Simulation summary

crystal & space group & functional & result \\
\hline
MoTa2Ti3B4 & Amm2, #38 & DFT (r2SCAN) & calculated density 9.08 g/cc; decomposition energy ΔEd (compound minus competing phases) 53 meV/atom; cohesive energy Ec 6.74 eV/atom; DOS at the Fermi level 0.53 per eV per atom \\
inverse perovskite SnYb3O & - & r²SCAN+rVV10 & calculated density 10.26 g/cc; decomposition energy ΔEd (compound minus competing phases) -70 meV/atom; cohesive energy Ec 4.44 eV/atom; DOS at the Fermi level 0.44 per eV per atom \\
GaCdAgTe3 & C2221, #20 & DFT (r2SCAN) & calculated density 5.80 g/cc; decomposition energy ΔEd (compound minus competing phases) 8 meV/atom; cohesive energy Ec 2.67 eV/atom \\
Cu2La3Si3 & Cmcm, #63 & DFT (r2SCAN) & calculated density 5.78 g/cc; decomposition energy ΔEd (compound minus competing phases) 47 meV/atom; cohesive energy Ec 4.86 eV/atom; DOS at the Fermi level 0.78 per eV per atom \\
LiVP4O12·6H2O & C2/c, #15 & r²SCAN+rVV10 & calculated density 2.37 g/cc; decomposition energy ΔEd (compound minus competing phases) 59 meV/atom; cohesive energy Ec 4.51 eV/atom \\
SiTe3 & Pnma & DFT (r2SCAN) & calculated density 4.80 g/cc; decomposition energy ΔEd (compound minus competing phases) 75 meV/atom; cohesive energy Ec 2.88 eV/atom \\
Lu16V15O64As & I-4m2, #119 & DFT (r2SCAN) & calculated density 6.33 g/cc; decomposition energy ΔEd (compound minus competing phases) 0 meV/atom; cohesive energy Ec 6.58 eV/atom \\
Ru3MnCu3CaO12 & R-3, #148 & DFT (r2SCAN) & calculated density 6.52 g/cc; decomposition energy ΔEd (compound minus competing phases) 19 meV/atom; cohesive energy Ec 4.91 eV/atom; DOS at the Fermi level 0.28 per eV per atom \\